Ba2Sc2CAs2 (P-6m2) by SevenNet-l3i5 (machine-learned potential) => lowest ω_opt(Γ) (< 0 if imaginary) 43.41 cm⁻¹
ordered GaTe0.5Se0.5 (P-3m1), +2.4% (0001) biaxial strain by PBE+D3(BJ) => lowest ω_opt(Γ) (< 0 if imaginary) 12.83 cm⁻¹
CaLaTa2O6 (Fm-3m) by DFT-PBE => lowest ω_opt(Γ) (< 0 if imaginary) -147.4 cm⁻¹
SnSiO4 (C2) by DFT-PBE => lowest ω_opt(Γ) (< 0 if imaginary) 39.61 cm⁻¹, mean electronic dielectric constant ε_∞ 2.696, long-wavelength index of refraction (isotropic average) 1.642
MgZn2PAs (P3m1) by PET-MAD-S 1.6 (machine-learned potential) => lowest ω_opt(Γ) (< 0 if imaginary) 83.58 cm⁻¹
Ga3PAs2 (P3m1), +1.5% (0001) biaxial strain by DFT-PBE => lowest ω_opt(Γ) (< 0 if imaginary) 56.47 cm⁻¹
InSbSeTe2, two-dimensional (2D) nanosheet by DFT-PBEsol => lowest ω_opt(Γ) (< 0 if imaginary) 19.94 cm⁻¹
MoS2, two-dimensional (2D) nanosheet, +4% in-plane biaxial strain by LAK => lowest ω_opt(Γ) (< 0 if imaginary) 264.3 cm⁻¹
ZrPtSi2 (Pmn21) by PET-OMAD-S (machine-learned potential) => lowest ω_opt(Γ) (< 0 if imaginary) 101.6 cm⁻¹
ordered Zr0.5Hf0.5O2 (I-4m2), in the unit cell of ZrTiO4 by MACE-MPA-0+D3(BJ) (machine-learned potential) => lowest ω_opt(Γ) (< 0 if imaginary) 73.14 cm⁻¹
MgIn2O4 (Fd-3m), in the unit cell of CdIn2O4 by PET-OMat-S (machine-learned potential) => lowest ω_opt(Γ) (< 0 if imaginary) 83.05 cm⁻¹
La2TiGaS6 (Fm-3m) by SevenNet-l3i5 (machine-learned potential) => lowest ω_opt(Γ) (< 0 if imaginary) -167.0 cm⁻¹
Lu3ZrSe4 (Pm-3m) by PET-OMAD-S (machine-learned potential) => lowest ω_opt(Γ) (< 0 if imaginary) -83.65 cm⁻¹
hexagonal La2O2S (P-3m1), (11-20) biaxial strain, ε_∥ = +2.4%, ε_⊥ = 0 by PET-OMat-S (machine-learned potential) => lowest ω_opt(Γ) (< 0 if imaginary) 89.04 cm⁻¹
LiSbS2 (R-3m) by DFT-PBE => lowest ω_opt(Γ) (< 0 if imaginary) 36.73 cm⁻¹
Zn2SnSiO6 (P21/c) by SevenNet-0 (machine-learned potential) => lowest ω_opt(Γ) (< 0 if imaginary) 28.21 cm⁻¹